## (111) surface of fcc copper roughened by randomly placing 0.75 ML of copper atoms on lattice sites, mean over 2 configurations, 89 Å² surface unit cell
PBEsol + Boltzmann transport results
remark: the same calculation in r2SCAN missed its lab check
diffuseness 1 - p of electron scattering (share of drift momentum lost, 0 if specular): 0.494
added resistivity times thickness per surface of a thick film: 5.70 μΩ cm nm

## a-Si3N4 surface bearing 4.3 NH2 groups and 4.3 NH groups per nm², reaction N-H* + Hf(MeCp)2Me(OMe) → N-Hf(MeCp)2(OMe)* + CH4 (Hf(MeCp)2Me(OMe) = methoxo(methyl)bis(methylcyclopentadienyl)hafnium), A = 1.16 nm², P = 10 Pa
transition-state theory on rev-vdW-DF2//r2SCAN+rVV10 results
remark: this method missed its lab check on sticking probabilities; its edge-sharing tetrahedra may be unusually reactive; one patch of a glass that a learned potential made; the slab has a lower form; with estimated vibrations
log10 of the net rate per site in s⁻¹, ignoring competing reactions (150 °C): -6.8
log10 of the net rate per site in s⁻¹, ignoring competing reactions (250 °C): -6.4
log10 of the net rate per site in s⁻¹, ignoring competing reactions (350 °C): -6.1
log10 of the net rate per site in s⁻¹, ignoring competing reactions (450 °C): -5.9

## α-cristobalite SiO2(101) with 4.9 Q³ silanols/nm², surface O atom (bonded to H and Si, and to Hf of the adsorbate; level with the adsorbate-free surface's top heavy atom) beside the adsorbed product of the step O-HfCl3* + H2O → O-HfCl2(OH)* + HCl (earlier: HfCl4 binds at O-H and loses Cl as HCl), θ = 0.61 nm⁻²
HSE06 ΔSCF on r2SCAN+rVV10 geometries results
remark: its lab check passed, but had no case like this; the product may have lower forms
core-level O 1s binding energy (from the vacuum level of the adsorbate-free surface, calibrated to one measured line): 539.79 eV
core-level O 1s binding-energy shift (relative to the substrate's own line): 1.84 eV

## the reaction Ir(EtCp)(cod)* + H* → Ir(cod)* + EtCpH* on Al/Ir-terminated IrAl(110), EtCpH: 1-ethylcyclopentadiene, cod: 1,5-cyclooctadiene
harmonic transition-state theory on optB88-vdW//rev-vdW-DF2 results
remark: the same calculation in rev-vdW-DF2 missed its lab check on barriers; the path may rise further; a lower path, on which other bonds change too, may exist; only an estimate, as no saddle converged
log10 of the forward rate constant in s⁻¹ (200 °C, per site at unit coverages): -5.3
log10 of the forward rate constant in s⁻¹ (300 °C, per site at unit coverages): -2.1
log10 of the forward rate constant in s⁻¹ (400 °C, per site at unit coverages): 0.2
log10 of the backward rate constant in s⁻¹ (300 °C, per site at unit coverages): -16.2

## rutile TiO2 with 1 Hf for Ti in 8 formula units, (101) film clamped to the lattice of SnO2, space group P1, the ideal rutile cell's axes
LDA results
remark: not checked against measurements; for one orientation of the dopants; undoped rutile TiO2 comes out much too soft; includes local shifts around the defects
mean polar displacement of Ti along a: 0.025 Å
mean polar displacement of Ti along b: 0.025 Å
mean polar displacement of Ti along c: 0.012 Å

## clean Ru(0001) surface, reaction Ru(tmm)(CO)3 → Ru(tmm)(CO)2* + CO* (Ru(tmm)(CO)3 = tricarbonyl(trimethylenemethane)ruthenium), cell footprint 1.01 nm²
RPBE//r2SCAN+rVV10 results
remark: r2SCAN+rVV10 missed its lab check on barriers; an unconfirmed saddle; the adsorbed molecule has a nearly broken bond
activation barrier (from the adsorbed state): -0.10 eV

## gas-phase reaction Ru(chd)(CO)2 + Si(CH3)(OSiH3)3 → Ru(Si(OSiH3)3)(CH3)(chd)(CO)2, second reactant: a molecular model of a methyl; surface modeled: a low-k organosilicate; chd: 1,3-cyclohexadiene
ωB97M-V//ωB97X-D3(BJ) results
remark: not checked against measurements
activation enthalpy at 298 K (from separated reactants, singlet path): 29.8 kJ/mol

## surface decomposition of Al(CH3)F* to Al(CH3)* + F* on the Al termination of Al3Ta(110)
harmonic transition-state theory on optB88-vdW//rev-vdW-DF2 results
remark: the same calculation in rev-vdW-DF2 missed its lab check on barriers
log10 of the forward rate constant in s⁻¹ (200 °C): 6.3
log10 of the forward rate constant in s⁻¹ (300 °C): 7.7
log10 of the forward rate constant in s⁻¹ (400 °C): 8.6
log10 of the backward rate constant in s⁻¹ (300 °C, per site at unit coverages): 13.1

## organosilicate glass (SiCOH) with CH3/Si = 1/3 (Si30C10O55H30 model), one H2 molecule
transition-state theory on r2SCAN on r2SCAN+rVV10 geometries results
remark: not checked against measurements; the glass is a bond-switching model; uncertain by an order of magnitude or more; a real film may be far more permeable; in some cells the gas only turns or shifts at the saddle, or the top is approximate, as no saddle converged
log10 of the permeability in mol/(m s Pa) (dilute gas, 25 °C, median over 5 cells): -17.4
log10 of the permeability in mol/(m s Pa) (dilute gas, 200 °C, median over 5 cells): -15.5
log10 of the permeability in mol/(m s Pa) (dilute gas, 400 °C, median over 5 cells): -14.6

## polar o-Hf0.5Zr0.5O2 co-doped on the cation sublattice with Ga (12.5%) and Nb (12.5%), at zero stress, single quasirandom Hf12Zr12Ga4Nb4O64 supercell without domain walls, tensor axes: 1 long axis, 3 along P (P = 0 in fluorite)
r2SCAN results
remark: not checked against measurements; the polar phase is strongly distorted; functionals disagree widely
piezoelectric constant d33,f of a clamped film (along c): -11.91 pm/V

## fcc-Rh(111)/Cl/fcc-Rh(111) with an interfacial Cl areal density of 3.6 nm⁻², layers listed bottom to top, parallel close-packed rows, the two electrodes aligned
PBEsol + Landauer transport results
remark: the same calculation in r2SCAN missed its lab check on sharp joins of pure metals; an idealized interface
specific resistance: 0.247 fΩ m²
mean electron reflection probability: 34.9 %
Landauer conductance per area: 1.411 ×10¹⁵ S/m²

## amorphous InGaZnO4 of low density (5.53 g/cm³), In atom (bonded to 6 O at 2.13 to 2.55 Å), defect-free, quenched sample 1
r2SCAN with semicore states results
remark: such values missed their lab check, which had only other elements; a learned potential made the glass; the sign means little, as η is near 1
quadrupole coupling C_Q of ¹¹⁵In: 177 MHz

## HCl/fluorinated rutile-GeO2(110) (F_t 5.6 nm⁻², F_br 5.6 nm⁻²), adsorbed as the whole molecule, 0.93 per square nanometre
HSE06-D3//r2SCAN+rVV10 results
remark: not checked against measurements; depends on the slab's thickness
adsorption energy (negative if bound): -0.27 eV

## alpha-Al2O3 [R-3c], H on O's site
G₀W₀@r2SCAN + r2SCAN relaxation energies results
remark: the carriers may be the host's own; a charge may not be stable; the host's gap may be too narrow; the carriers probably lie mostly on the host's atoms; not converged with the cell's size; not checked against measurements
transition level above valence band (+1/0): 8.01 eV
transition level above valence band (0/-1): 7.72 eV

## gaseous MnH(CO)5, name: pentacarbonylhydridomanganese
ωB97X-D3(BJ) results
Mn-H distance: 1.567 Å
shortest Mn-C distance (center to ligand): 1.843 Å
longest Mn-C distance (center to ligand): 1.850 Å
smallest C-Mn-C angle: 89 degrees
largest C-Mn-C angle: 166 degrees
smallest C-Mn-H angle: 83 degrees

## monoclinic HfO2(010) between Mo(110) electrodes, Mo atom (bonded to 2 O at 2.15 to 2.35 Å and 6 Mo at 2.65 to 3.08 Å; in the electrode's outer plane) in a stack
r2SCAN results
remark: one small model of the interface
Bader charge of Mo (ground state): 0.34 e

## the third transition state in the aqueous cleavage of the Si-N bond of Si(OH)3-N(SiH3)2 (a cluster model of silicon nitride) by H2PO4⁻, 3 further explicit waters, etchant at 1 mol/L, associative path; at this point: Si-N breaks
B3LYP-D4/C-PCM results
Si-N distance (bond to the leaving group): 2.361 Å
magnitude of the imaginary frequency: 122 cm-1

## reaction N2* → 2 N* on Si-terminated CoSi2(111) precovered with 16.1 Si per nm², 1.12 nm² of surface per periodic cell
optB88-vdW//rev-vdW-DF2 results
remark: the same calculation in rev-vdW-DF2 missed its lab check on clean surfaces' barriers; the surface itself rearranges; the products may have a lower form, or attract
reverse activation barrier from the separately adsorbed products: 1.27 eV

## Ir(111)-(2×2)-O (θ = 1/4, fcc sites), Si atom (in Cl3Si; bonded to 3 Cl, and to O of the surface) of reacted Si2Cl6 (split into Cl2Si (on Ir and O), Cl3OSi (with O from the slab, on Ir) and Cl (on Ir)), θ = 0.98 nm⁻²
r2SCAN ΔSCF on r2SCAN+rVV10 geometries results
remark: its lab check passed, but had no case like this; other products may be lower
core-level Si 2p3/2 binding energy (from the Fermi level, calibrated to one measured line): 103.10 eV

## amorphous HfO2 film surface with an areal OH density of 6.7/nm², reaction O-H* + MoF6 → O-MoF5* + HF (with that O pulled off the surface), cell footprint 1.19 nm²
HSE06-D3(BJ)//r2SCAN+rVV10 results
remark: r2SCAN+rVV10 missed its lab check on barriers; a higher saddle may lie on the way; a lower path may exist; one patch of a glass that a learned potential made; other bonds change too
transition-state energy (relative to the separated reactants): -1.61 eV

## single H atom bound to the Al/Ni-terminated NiAl(110) slab already bearing 8.5 O adatoms per nm², 0.94 nm² of surface per periodic cell
RPBE//rev-vdW-DF2 results
remark: the same calculation in rev-vdW-DF2 missed its lab check on clean surfaces
formation energy (against H2(g)): 0.16 eV
change in adsorption energy from the clean surface (positive if weaker): 0.34 eV

## carbon-doped oxide (SiCOH) with one CH3 per Si (amorphous Si22C22O33H66 model), reaction Si-O + HBr → Si-Br + H-O of one molecule with one Si-O bond, r(Si–O) = 1.65 Å, θ(Si–O–Si) = 128°, one bond selected for low E_product, attacked Si CN = 3 (O) + 1 (C), leaving O CN = 2 (Si)
r2SCAN+rVV10 results
remark: not checked against measurements; the glass is a bond-switching model
energy of the molecule beside the bond before it reacts (relative to the free gas and the empty glass): -0.19 eV

## W [Im-3m], free-standing 1.7 nm diameter [100] nanowire, 45 atoms per repeat
PBEsol on rescaled r2SCAN geometries results
density of states at the Fermi level: 0.799 states/(eV atom)

## aqueous cleavage of the Si-O bond of Si(OH)F2-OH by OH⁻, 3 extra explicit H2O, [etchant] = 1 M, associative pathway
DLPNO-CCSD(T)/CBS//B3LYP-D4 plus ωB97M-V/SMD solvation results
remark: this method missed its lab check; the change with temperature is unreliable
log10 of the Eyring rate per bond in s⁻¹ (80 °C, 1 mol/L of etchant): 1.2

## gas-phase dissociative electron attachment e⁻ + Mo(EtCp)2H2 → Mo(EtCp)2H + H⁻
B2GP-PLYP-D3(BJ)//ωB97X-D3(BJ) results
remark: not checked against measurements
thermochemical threshold energy at 0 K: 2.38 eV

## gas-phase dissociative electron attachment e⁻ + Ru(EtCp)(CO)2 → Ru(CO)2 + EtCp⁻
PBE0-D3(BJ)//ωB97X-D3(BJ) results
remark: not checked against measurements
thermochemical threshold energy at 0 K: 2.45 eV

## W vacancy in a stack of amorphous SiO2 between W(110) electrodes with 1.8 more O per nm², in the interfacial atomic layer of the electrode at interface 1, 2 O and 8 W nearest neighbours, areal density 8.8×10¹³ cm⁻²
r2SCAN results
remark: one site in one model
shortest distance across the vacancy, O-W: 2.07 Å

## Si(100)-(2×1), with one Cl on each dimer atom, etch step (*Si)2(*SiCl)Si• + CF4(g) → (*Si)2(*SiCl)SiF + CF3(g) (the dangling bond taking F from CF4), 1.18 nm² cell
HSE06-D3(BJ)//r2SCAN+rVV10 with a ωB97M-V cluster correction results
remark: r2SCAN+rVV10 missed its lab check on barriers; semilocal DFT tends to lower or remove radicals' barriers
activation barrier (from the adsorbed state): 1.52 eV
transition-state energy (relative to the separated reactants): 1.40 eV
reverse barrier (from the adsorbed products): 1.67 eV
overall barrier (largest rise from any state to a later one, desorption included): 1.52 eV

## SiMe3Cl adsorbed on hydroxylated bixbyite In2O3(111), with 3.4 bridging OH per nm², coverage 0.56 per nm², reacted: split into SiC3H9 (on O) and Cl (on In), 1 Si-Cl bond opened
rev-vdW-DF2//r2SCAN+rVV10 results
remark: not checked against measurements; other products may be lower
reactive adsorption energy from the gas (negative if exothermic): -1.55 eV

## a free-standing (010) film of 6 cation layers cut from polar orthorhombic (Pca21) Hf0.5Zr0.5O2, polar axis c, Hf and Zr in alternate planes, with 1 H2O taken up on each face per 27 Å² cell
HSE06 on r2SCAN+rVV10 geometries results
remark: the same calculation in r2SCAN+rVV10 missed its lab check
surface energy (mean of both faces, relative to the crystal and free H2O at 0 K): 0.78 J/m2
energy change from the bare film (per H2O taken up, negative if favorable): -1.740 eV

## oxidative addition reaction CuCl + CH4 → CuH(CH3)Cl in the gas phase
ωB97X-D3(BJ) results
remark: a species has a lower, rearranged form
Hirshfeld charge on the Cu in the product: 0.44 e

## H2(ads) → 2 H(ads) on Mo(110) with 8.9 preadsorbed Cl atoms per nm², 1.12 nm² of surface per periodic cell
rev-vdW-DF2 results
remark: not checked against measurements; the layer rearranges into a higher form than its reference, and a lower one may exist
reaction energy (each species adsorbed separately): -0.35 eV